Within r2SCAN+rVV10, N2O adsorbed on Si(100)-(2×1), with one NH2 and one H on each dimer, and every NH2 on the same side of the row (coverage 0.85 per nm², reacted: split into N2 (unbound) and O (on Si), 1 N-O bond opened) (remark: not checked against measurements; other products may be lower) is found to have an adsorption energy with surface reaction, referenced to the gas-phase molecule (exothermic negative) of -4.91 eV. Within DFT (r2SCAN), an O atom (bonded to 3 In and 1 Ga; 3.15 Å from the defect) at interstitial H (charge +1; as a hydroxyl; nearest metals In at 2.6 Å, In at 2.7 Å, In at 2.8 Å, Ga at 2.8 Å and In at 2.9 Å) in amorphous In-Ga-Zn-O (In:Ga:Zn = 3:1:2) (remark: such values missed their lab check; a learned potential made the glass) is found to have a ¹⁷O QCC (C_Q) of 3.25 MHz and an asymmetry parameter of the nuclear quadrupole interaction of 0.47. Within optB88-vdW//rev-vdW-DF2, the reaction Co(Me-amd)2* + H* → Co(Me-amd)* + HMe-amd* on Al/Co-terminated CoAl(110) (HMe-amd: N,N'-dimethylacetamidine, Me-amd: N,N'-dimethylacetamidinate) (remark: the same calculation in rev-vdW-DF2 missed its lab check; the saddle has no imaginary mode on a rigid slab; the program warned about an electronic state; the saddle is only one stage's, and another may be higher; DFT didn't follow the whole path) is found to have an activation energy relative to the separately adsorbed reactants of 1.92 eV. Within hybrid DFT (HSE06), fluorine incorporated in place of oxygen in an amorphous oxide of In, Ga and Zn in the atomic ratio 2:1:1 (site mean, E$_{F}$ set to the CBM, μ values = ½E(F$_{2}$) and ½E(O$_{2}$)) (remark: a learned potential made the glass; not checked against measurements; some sites trap no further electrons) is found to have a formation energy at charge +1 of -0.87 eV. Within LAK on r2SCAN geometries, an O atom (bonded to 3 In and 1 Ga; 3.95 Å from the defect) at interstitial H (charge -1; as a hydroxyl; nearest metals Ga at 2.4 Å, Ga at 2.6 Å, Zn at 2.6 Å, In at 2.7 Å and In at 2.8 Å) in amorphous In-Ga-Zn oxide (In:Ga:Zn = 5:1:3) (remark: such values missed their lab check; a learned potential made the glass; it may ionize in a larger cell; metals trap two of the electrons, and in HSE06 such forms are almost never as stable as charge +1; includes a lasting rearrangement of the glass) is found to have a ¹⁷O QCC (C_Q) of 2.11 MHz. An ordered monolayer of the phosphonic acid C7H9O3P (R-PO(OH)2 → RPO3H* + H*, R = benzyl, H* on a surface anion) on clean Cu$_{2}$O(111) surface (areal density 4.84 nm⁻², 3-molecule supercell) was studied in optB88-vdW on rev-vdW-DF2 geometries (remark: not checked against measurements; a non-stoichiometric surface may be more stable; not every molecule is bonded to the surface; protons moved, so the layer isn't quite the equation's product; includes a rearrangement of the surface), where its ΔE$_{rxn}$ per molecule (vs uncoated surface + gas, negative if favourable) equals -2.49 eV. A C atom (bonded to 3 H and B; one of 3 alike) of intact adsorbed BMe3 on (0001) surface of β-Si$_{3}$N$_{4}$ with NH$_{2}$ and NH coverages of 6.0 and 6.0 nm⁻² (adsorbed at a surface density of 0.67 × 10¹⁴ per cm²) was studied in r2SCAN+rVV10, where its length of the C–H bond equals 1.10 Å, its length of the C–B bond equals 1.61 Å and its vertical distance above the highest heavy atom of the adsorbate-free surface equals 2.0 Å. A Co atom (bonded to 7 C, and to Si of the surface) of intact adsorbed CoCp(CO)2 on Si-terminated bare CoSi$_{2}$(111) surface (outermost trilayer Si-Co-Si) (adsorbed at a surface density of 0.91 × 10¹⁴ per cm²) was studied in RPBE ΔSCF on r2SCAN+rVV10 geometries (remark: its lab check passed, but had no case like this; partly dissociated, with a bond stretched by over 18%; its calibration, in a metal, may not carry over; less sure for a transition metal in a compound), where its binding energy E$_{b}$ of the cobalt 2p3/2 level with respect to the Fermi energy after calibration to one experimental line equals 779.58 eV. the gas-phase reaction SiHMe(OEt)2 → SiMe(OEt) + EtOH was studied in PBE0-D3(BJ) (remark: not checked against measurements), where its enthalpy of activation at 298 K (one step) equals 313.3 kJ mol⁻¹ and its S$_{TS}$ − S$_{reactants}$ at 298 K and 1 bar, single step equals 0 J/(mol K). V_Lu–V_Si complex in orthorhombic LuSi [Cmcm] was studied in RPBE (remark: the same calculation in r2SCAN missed its lab check on diffusion in compounds), where its activation energy for migration along [001] equals 1.24 eV and its E$_{a}$ of diffusion along [001], formation energy included, stoichiometric material at 300 °C equals 4.28 eV. the gas-phase ion-pair formation e⁻ + SiMe2(OSiH3) → SiMe(OSiH3)⁺ + CH3⁻ + e⁻ was studied in r2SCAN-D4//ωB97X-D3(BJ) (remark: not checked against measurements), where its thermochemical threshold E$_{th}$(0 K) equals 10.22 eV. Within PBEsol + transition-state theory with r2SCAN vibrations, V_Nb–V_Si complex in hexagonal NbSi$_{2}$ [P6$_{2}$22] (remark: the same calculation in r2SCAN missed its lab check on diffusion in compounds; a lower path may exist) is found to have a log10 D$_{defect}$ (cm²/s) at 300 °C, in-plane (⊥ c) of -22.5. Within B2GP-PLYP-D3(BJ)//ωB97X-D3(BJ), the gas-phase dissociative ionization e⁻ + GeMe(NH2) → Ge(NH2)⁺ + CH3 + 2 e⁻ (remark: not checked against measurements) is found to have a thermochemical threshold E$_{th}$(0 K) of 9.50 eV. the gas-phase reaction Cu(dmap)2 → CuH(dmap) + CH3N(CH3)CH2C(CH3)O (dmap: 1-dimethylamino-2-propoxide) was studied in transition-state theory on ωB97M-V//PBE0-D3(BJ) with Lindemann falloff (remark: this method missed its lab check on main-group rates; the saddle lies below the separated products), where its lg(k/s⁻¹) at 300 °C in 100 Pa of N$_{2}$ equals -0.4. Titanium diffusing by the vacancy mechanism in tetragonal WSi$_{2}$ [I4/mmm] (on the W sublattice, in a pair with one W vacancy) was studied in DFT (r2SCAN), where its q$_{Bader}$(Ti) at the transition state equals 1.17 e, its local magnetic moment on Ti in the transition state equals 0.0 μ_B, its saddle-point relaxation volume equals 8.6 Å3, its minimum Ti-Si distance at the transition state equals 2.45 Å and its minimum Ti-W distance at the transition state equals 3.17 Å. As_B at the (111) CTB in cubic BN [F$\bar{4}$3m] (twinned by rotation, not reflection, net charge 0) was studied in DFT (r2SCAN), where its QTAIM charge of As in the site adjacent to the fault plane equals 1.58 e, its nearest-neighbor distance of As on the site nearest the fault plane equals 1.823 Å, its QTAIM charge of As at a site remote from the fault equals 1.61 e, its d$_{NN}$(As) far from the fault equals 1.813 Å and its ΔV$_{rel}$ at a site remote from the fault plane equals 12.2 Å3. The reaction imidazole → N2C3H3* + H* (by N-H scission, opening one of the surface's Si-O bonds) on methylated amorphous SiO$_{2}$ as a model for SiOCH, with 2.8 Si–CH$_{3}$ nm⁻² and 1.4 OH nm⁻² (A = 1.45 nm², P = 10 Pa) was studied in transition-state theory on rev-vdW-DF2//r2SCAN+rVV10 (remark: this method missed its lab check on sticking probabilities; a lower path may exist; one patch of a glass that a learned potential made; the slab may have a lower form; with estimated vibrations), where its log10[k(250 °C)/s⁻¹] for the adsorbed precursor state reacting equals -11.1. Within RPBE + harmonic transition-state theory on rescaled r2SCAN geometries and vibrations, diffusion of interstitial oxygen in cubic Mo$_{3}$Si [Pm$\bar{3}$n] (H$_{2}$O/H$_{2}$ atmosphere at 1 bar per gas, treated as a dilute solid solution with no compound precipitation) (remark: not checked against measurements) is found to have a base-10 logarithm of the permeability in atoms per meter per second at 100 °C of -32.6, a base-10 logarithm of the permeability in atoms per meter per second at 400 °C of -8.9 and a base-10 logarithm of the permeability in atoms per meter per second at 800 °C of 2.2. Within PBEsol (partly with r2SCAN force constants) + T-matrix and Boltzmann transport, chromium on the gallium site in β-Ga$_{2}$O$_{3}$ [C2/m] (Ga_oct site, q = 0, total spin moment 3 μ$_{B}$ per defect, 1×10²⁰ defects cm⁻³) (remark: the same calculation in r2SCAN missed its lab check; leaves out scattering by the defect's spin or reorientation; the longest shear waves are probably too slow) is found to have a mean phonon scattering rate at 1 THz due solely to defect-induced IFC changes of 0.033 ns⁻¹. Hydrogen in an interstitial position neighboring oxygen in an interstitial position in 4H-SiC (4H polytype, charge +1, Cs symmetry, local vibrational mode: the 2nd highest of 7, a bend or wag of H across its bond to C) was studied in HSE06 at r2SCAN's lattice, where its harmonic wavenumber equals 1539 cm-1. a single gas-phase pair of neutral Sn and Cs atoms (ΔE = E$_{pair}$ − ΣE_atom, lowest electronic state identified) was studied in scalar-relativistic ωB97M-V (remark: not checked against measurements), where its potential energy of interaction with the atoms 1.4 Å apart equals 69.07 eV, its potential energy of interaction with the atoms 1.5 Å apart equals 48.91 eV, its potential energy of interaction with the atoms 1.6 Å apart equals 34.69 eV, its potential energy of interaction with the atoms 1.8 Å apart equals 17.35 eV, its potential energy of interaction with the atoms 2 Å apart equals 8.498 eV and its potential energy of interaction with the atoms 2.2 Å apart equals 3.964 eV. Within rev-vdW-DF2//r2SCAN+rVV10, the etch reaction MgF2(s) + HI(g) → MgFI(g) + HF(g) of MgF$_{2}$ (bulk) [P42/mnm] (remark: only r2SCAN+rVV10 has a lab check's verdict) is found to have a ΔE$_{rxn}$ per atom removed (overall reaction) of 3.63 eV. Within r2SCAN+rVV10, bis(cyclopentadienyl)ruthenium adsorbed on m-HfO$_{2}$($\bar{1}$11) with surface chlorine in both bridging (6.9 nm⁻²) and terminal (2.3 nm⁻²) positions (1.31 nm² periodic slab model) (remark: includes the strain of a crowded layer) is found to have a μ$_{cell}$(after adsorption) − μ$_{cell}$(before adsorption), positive for the positive end outward of 0.09 e Å, a zero-point energy correction to the adsorption energy of 0.02 eV and an entropy change on adsorption (harmonic approximation, 250 °C, 1 bar) of -155 J/(mol K). Within r2SCAN+rVV10 on rev-vdW-DF2 geometries, an ordered monolayer of the phosphonic acid C11H25O3P (R-PO(OH)2 → RPO3H* + ½ H2, R = undecyl) on clean Cu(111) (remark: not checked against measurements; a small difference, which magnifies errors) is found to have an energy change per molecule added on taking the packing density from 3.64 to 4.55 per nm² (negative if energy is released) of -2.3 eV and an energy change per molecule added on taking the packing density from 4.55 to 5.21 per nm² (negative if energy is released) of -2.7 eV.